DFT results

Sb4SeTe5 (space group C2/m); r2SCAN+D3(BJ); lattice parameter a: 20.64 angstrom; lattice constant b: 4.236 angstrom; c: 7.328 angstrom; D_calc: 6.284 g cm⁻³; mean nearest-neighbor separation: 2.999 angstrom; conventional unit cell angle β: 96.82 °